Calculated properties

Within PET-MAD-S 1.6 (machine-learned potential), LaSc₂Ga₄ (space group Immm) is found to have a formation energy of -0.72 eV/atom.
Within PBEsol, BaSrCaTaO₆ (space group Cm) is found to have a formation energy of -2.89 eV/atom.
bismuth cobaltate (BiCoO₃) (space group Pnma) was studied in HSE06, where its formation energy equals -1.11 eV/atom.
Within PBEsol, Co₃Cu (space group R3̄m) is found to have a formation energy of 0.07 eV/atom.
FrK₂NbO₄ (space group I4̄2m) was studied in mBEEF (remark: doubtful: it includes the strain energy of another functional's geometry), where its formation energy equals -2.46 eV/atom.
Within PET-MAD-S 1.6 (machine-learned potential), Ca₂AgAu₃Ge₂S₄Se₄ (space group P2) is found to have a formation energy of -0.74 eV/atom.
RhNiCu₄ (space group P4/mmm) was studied in r2SCAN, where its formation energy equals 0.06 eV/atom.
Within SevenNet-0 (machine-learned potential), BaCa₂ScTi₂O₉ (space group P3̄m1) is found to have a formation energy of -3.02 eV/atom.
Within r2SCAN, Zr₃ON (space group R3c) is found to have a formation energy of -1.99 eV/atom.
Within LDA, Ru₂CoAl₃ (space group P4/nmm) (remark: doubtful: it includes the strain energy of another functional's geometry) is found to have a formation energy of -0.65 eV/atom.
Within rVV10, a two-dimensional structure of BiIn₂SbTe₆ (space group Pm) (1 layer) is found to have a formation energy of -0.11 eV/atom.
Sr₂Cu₃O₅ (space group Cmmm) was studied in HSE06 (remark: doubtful: it includes the strain energy of another functional's geometry), where its formation energy equals -1.42 eV/atom.
Within r2SCAN, MgAgO2 (space group Cmmm) is found to have a formation energy of -1.54 eV/atom.
Within BEEF-vdW, La4InSnGe4 (space group P4/m) is found to have a formation energy of -0.77 eV/atom.
LaSe2 (space group P21/c) was studied in r2SCAN+rVV10+SOC (remark: doubtful: it includes the strain energy of another functional's geometry), where its formation energy equals -2.04 eV/atom.
TiTa₂Ru₅Al₂ (space group P4/mmm) was studied in HSE06 (remark: doubtful: it includes the strain energy of another functional's geometry), where its formation energy equals -0.87 eV/atom.